Computed values

amorphous HfO2 with 6.7 OH per nm², reaction O-H* + Hf(NEtMe)4 → O-Hf(NEtMe)3* + HNEtMe (Hf(NEtMe)4 = tetrakis(ethylmethylamido)hafnium) at a full inhibitor layer of bis(dimethylamino)dimethylsilane (bound by SiMe2(NMe2)2 + H* → SiC4H12N* + C2H7N; 1.7 per nm²), less one molecule per cell,, 1.19 nm² cell by rev-vdW-DF2//r2SCAN+rVV10 (remark: not checked against measurements; crowded by its periodic images; one patch of a glass that a learned potential made; other bonds change too) -> activation barrier from the adsorbed state 0.21 eV
H-terminated Si(001)-(2×1) under +3.0% in-plane strain, reaction Si3H8(g) + H* → SiH3* + Si2H6(g) (exchange with a surface group; the molecule's Si atom gives one of its own H atoms to the leaving group, and takes the surface's) at a surface Si atom, 2.51 nm² cell by rev-vdW-DF2//r2SCAN+rVV10 (remark: not checked against measurements) -> activation energy from the adsorbed state 1.76 eV, transition state energy with respect to the isolated reactants 1.29 eV, activation energy of the reverse reaction starting from the adsorbed products 1.80 eV, overall kinetic barrier for reaction and desorption (largest cumulative climb between any state and a later one) 1.76 eV
a-Al₂O₃ with an areal fluorine density of 7.2×10¹⁴ cm⁻², ligand transfer F* + SiCl4 → Cl* + SiFCl3, which hands Cl to a top Al atom (originally bonded to 2 O and 2 F), 1.11 nm² cell by RPBE//r2SCAN+rVV10 (remark: r2SCAN+rVV10 missed its lab check on barriers; one patch of a glass that a learned potential made; the surface is metastable, as it has a lower form) -> activation energy from the adsorbed state 0.67 eV, TS energy relative to separated reactants 0.88 eV, E_a,rev (from the adsorbed products) 0.74 eV, overall barrier height with desorption, max(E_j − E_i) for state j after state i 0.88 eV
H-terminated Ge(001)-(2×1), reaction SiH4(g) + H* → SiH3* + H2(g) (exchange with a surface group; the molecule's Si atom gives one of its own H atoms to the leaving group, and takes the surface's) at a surface Ge atom, 2.56 nm² cell by r2SCAN+rVV10 (remark: not checked against measurements) -> activation energy from the adsorbed state 2.40 eV, transition state energy with respect to the isolated reactants 2.19 eV, activation energy of the reverse reaction starting from the adsorbed products 2.51 eV, overall kinetic barrier for reaction and desorption (largest cumulative climb between any state and a later one) 2.40 eV
methylated a-SiO₂ (SiOCH model) with 2.8 Si-CH₃ and 1.4 OH per nm², reaction O-H* + CoCp2 → O-Co(C5H5)* + CpH (CoCp2 = bis(cyclopentadienyl)cobalt), 1.45 nm² cell by optB88-vdW//r2SCAN+rVV10 (remark: r2SCAN+rVV10 missed its lab check on barriers; a spin crossing wasn't calculated; one patch of a glass that a learned potential made; the slab may have a lower form) -> activation barrier from the adsorbed state 1.12 eV, TS energy relative to separated reactants 0.29 eV
hydroxylated monoclinic ZrO2(-111), with 4.5 bridging OH per nm², reaction C4H12NOSi* + H2 → C4H13NOSi + H* at a full inhibitor layer of bis(dimethylamino)dimethylsilane (bound by SiMe2(NMe2)2 + H* → SiC4H12N* + C2H7N; 2.3 per nm²), 1.33 nm² cell by HSE06-D3(BJ)//r2SCAN+rVV10 (remark: r2SCAN+rVV10 missed its lab check on layers' densities and losses; a higher saddle may lie on the way) -> activation barrier from the adsorbed state 1.78 eV, TS energy relative to separated reactants 1.65 eV
amorphous Si₃N₄ with surface densities of 4.3 NH₂ and 4.3 NH per nm², reaction N-H* + Hf(OtBu)4 → N-Hf(OtBu)3* + tBuOH (Hf(OtBu)4 = tetrakis(tert-butoxo)hafnium) at a full inhibitor layer of acetic acid (bound by AcOH + NH2* → C2H3O2* + NH3; 4.3 per nm²), 1.16 nm² cell by rev-vdW-DF2//r2SCAN+rVV10 (remark: not checked against measurements; crowded by its periodic images; from a constrained structure, not a true saddle; its edge-sharing tetrahedra may be unusually reactive; one patch of a glass that a learned potential made; the slab has a lower form) -> activation barrier from the adsorbed state 2.75 eV
hydrogen-passivated Si₀.₅Ge₀.₅(100)-2×1 surface with a single H bonded to every dimer atom, etch step (*Ge)2(*SiH)GeH + Cl(g) → (*Ge)2(*SiH)Ge• + HCl(g) (Cl• taking H), 1.22 nm² cell by r2SCAN+rVV10 (remark: this method missed its lab check on barriers; a lower path may exist; no saddle was found; one random arrangement of the alloy; semilocal DFT tends to lower or remove radicals' barriers) -> E_a from the start of the path 0.00 eV, overall barrier height (greatest energy of any state above any preceding one, desorption steps included) 0.23 eV
Mo(110) whose terrace holds 8.0 F atoms per nm², etch step *MoO2F + *F → MoO2F2(g) (the Mo is an adatom, and takes F from the terrace), 1.12 nm² cell by rev-vdW-DF2//r2SCAN+rVV10 (remark: not checked against measurements; the products lie above the transition state; the saddle covers only part of the step; the saddle may be that of another motion) -> activation barrier from an intermediate 0.50 eV, overall barrier height with desorption, max(E_j − E_i) for state j after state i 3.43 eV
Si(001)-(2×1) with spectator H adatoms and a single C atom buried directly below the reaction site, reaction Cl* + H* → HCl(g) (recombinative desorption) at neighbouring atoms of two dimers in one row (Si-Cl and Si-H), 2.36 nm² cell by HSE06-D3(BJ)//r2SCAN+rVV10 (remark: r2SCAN+rVV10 missed its lab check on barriers; the saddle may be that of another motion) -> forward reaction barrier, E_a,fwd 3.08 eV, activation energy of the reverse reaction starting from the adsorbed products 0.07 eV, overall kinetic barrier for reaction and desorption (largest cumulative climb between any state and a later one) 3.29 eV
amorphous Al2SiO5, reaction Si-O + H2O → Si-OH + H-O of one molecule with one Si-O bond, at one 1.66 Å bond picked as typical, with the attacked Si bonded to 4 O, and the leaving O to 1 Si and 2 Al at angles of 106° and 116° to the bond by r2SCAN+rVV10 (remark: barely checked against measurements; a learned potential made the glass; other bonds change too; probably about 0.2 eV too low, to judge by coupled cluster on molecules; the search is unsure in glasses with a metal; the highest of 2 saddles; includes the molecule's move from another atom, where it may react more easily; the attacked bond doesn't fully break; a higher saddle may lie on the way) -> activation energy E_a from the lowest-energy pre-reaction state at the bond 2.17 eV
clean strained Si(001)-(2×1), ε_∥ = +1.5%, reaction Ga (adatom) + Si (top layer) → Ga (top layer) + Si (adatom) (an adatom's exchange into the top layer), 2.44 nm² cell by r2SCAN+rVV10 (remark: not checked against measurements; a bare dimer is flat rather than buckled in some state; its electronic state is in doubt; on this stretched face a flat dimer may be lower) -> forward reaction barrier, E_a,fwd 1.29 eV, E_a,rev 0.87 eV, overall energy barrier (largest rise from any state to a later one) 1.29 eV
clean Si(001)-2×1 with a single Sn atom at the nearest non-bonded equivalent surface site, reaction SiH2Cl2(g) → SiHCl2* + H* (dissociative adsorption) at the two atoms of one dimer (bare Si and bare Si), 2.36 nm² cell by rev-vdW-DF2//r2SCAN+rVV10 (remark: r2SCAN+rVV10 missed its lab check on barriers) -> activation energy from the adsorbed state 0.37 eV, transition state energy with respect to the isolated reactants -0.15 eV, E_a,rev 2.00 eV, overall energy barrier (largest rise from any state to a later one) 0.37 eV
bare TiN(100), reaction [C4H9S]* + WF6 → F* + [C4H9S]WF5 at a full inhibitor layer of butanethiol (bound by BuSH → C4H9S* + ½ H2; 5.6 per nm²), 1.78 nm² cell by rev-vdW-DF2//r2SCAN+rVV10 (remark: not checked against measurements; from a constrained structure, not a true saddle; its electronic state is in doubt; the constraint may raise the top; the reference layer relaxed to a lower form; the top may be a constrained point on the way into the layer) -> activation barrier from the adsorbed state 2.01 eV
hydrogenated amorphous silicon carbonitride (a-SiCN:H, 39 at.% H, Si₃₆N₂₂C₂₈H₅₄ cell), reaction Si-N + H2S → Si-SH + H-N of one molecule with one Si-N bond, at the bond with the lowest transition state found by PBE0-D3(BJ) on r2SCAN+rVV10 geometries (remark: barely checked against measurements; the glass is a bond-switching model; probably about 0.2 eV too low, to judge by coupled cluster on molecules; not counting bonds whose product is barely a minimum; the attacked bond doesn't fully break; a higher saddle may lie on the way) -> activation energy E_a from the lowest-energy pre-reaction state at the bond 0.54 eV
bare Ru(0001) surface, reaction [C2H2O2]H* + RuO4 → [C2H2O2]ORuO2(OH)* at a full inhibitor layer of acetic acid (bound by AcOH → C2H3O2* + ½ H2; 7.6 per nm²), 1.57 nm² cell by optB88-vdW//r2SCAN+rVV10 (remark: not checked against measurements; from a constrained structure, not a true saddle; the adsorbed precursor is ionized, so this holds only at about one per cell) -> activation barrier from the adsorbed state 1.37 eV
W(110) whose terrace holds 3.5 Cl atoms per nm², etch step *WCl3 + *Cl → WCl4(g) (the W is an adatom, and takes Cl from the terrace), 1.13 nm² cell by r2SCAN+rVV10 (remark: not checked against measurements; a higher saddle may lie on the way) -> ΔE‡ 0.66 eV
otherwise H-covered diamond(001)-2×1, reaction CH3* → CH2* + H* (decomposition of an adsorbed fragment; the group's H moves to a surface C atom that is bonded to its site) at the two atoms of one dimer (C-CH3 and bare C), 1.01 nm² cell by HSE06-D3(BJ)//r2SCAN+rVV10 (remark: r2SCAN+rVV10 missed its lab check on barriers) -> forward reaction barrier, E_a,fwd 1.62 eV, E_a,rev 1.88 eV
amorphous sp²-bonded BN, reaction B-N + HF → B-F + H-N of one molecule with one B-N bond, at the bond with the lowest transition state found by r2SCAN+rVV10 (remark: barely checked against measurements; the glass is a bond-switching model; probably about 0.2 eV too low, to judge by coupled cluster on molecules; the molecule may have easier ways to react) -> activation energy E_a from the lowest-energy pre-reaction state at the bond 0.04 eV
α-AlF₃(011̄2) plus one AlF₃ unit, ligand transfer F* + Al(CH3)3 → CH3* + AlF(CH3)2, which hands CH3 to the added Al atom (originally bonded to 5 F), 1.92 nm² cell by RPBE//r2SCAN+rVV10 (remark: r2SCAN+rVV10 missed its lab check on barriers; a higher saddle may lie on the way; much of the barrier may be the way back from a partly reacted state; the barrier may be largely the molecule's release from another site) -> activation energy from the adsorbed state 0.86 eV, TS energy relative to separated reactants 0.28 eV, E_a,rev (from the adsorbed products) 1.59 eV, overall barrier height with desorption, max(E_j − E_i) for state j after state i 0.96 eV
fluorinated wurtzite ZnO(101̄0) with 11.9 F/nm², ligand transfer F* + CCl4 → Cl* + CFCl3, which hands Cl to a top Zn atom (originally bonded to 4 F and 1 O), 1.34 nm² cell by r2SCAN+rVV10 (remark: this method missed its lab check on barriers; a higher saddle may lie on the way; the surface is metastable, as it has a lower form) -> activation energy from the adsorbed state 0.44 eV, TS energy relative to separated reactants -0.08 eV, activation energy of the reverse reaction, measured from an intermediate 0.66 eV
Nb(110) with 4.9 Cl per nm² on its terrace, etch step *NbO + *Cl → NbOCl(g) (the Nb is an adatom, and takes Cl from the terrace), 1.23 nm² cell by rev-vdW-DF2//r2SCAN+rVV10 (remark: not checked against measurements; its electronic state is in doubt; the saddle may be that of another motion) -> ΔE‡ 0.35 eV, E_a,rev (from the adsorbed products) 0.53 eV
Cu2O(100) with 5.6 bridging OH per nm² (a model of copper's native oxide), reaction C6H11* + H2O → C6H12O + H* at a full inhibitor layer of 3-hexyne (bound by hexyne + H* → C6H11*; 2.8 per nm²), 1.43 nm² cell by r2SCAN+rVV10 (remark: this method missed its lab check on layers' densities and losses; a higher saddle may lie on the way) -> activation barrier from the adsorbed state 2.05 eV, TS energy relative to separated reactants 1.47 eV
amorphous WO3 with 4.1 OH per nm² (a model of tungsten's native oxide), reaction Hf(NEtMe)4 → Hf(NEtMe)3* + NEtMe* (Hf(NEtMe)4 = tetrakis(ethylmethylamido)hafnium), 1.46 nm² cell by r2SCAN+rVV10 (remark: this method missed its lab check on barriers; from a constrained structure, not a true saddle; one patch of a glass that a learned potential made) -> activation barrier from the adsorbed state 0.32 eV, TS energy relative to separated reactants -1.59 eV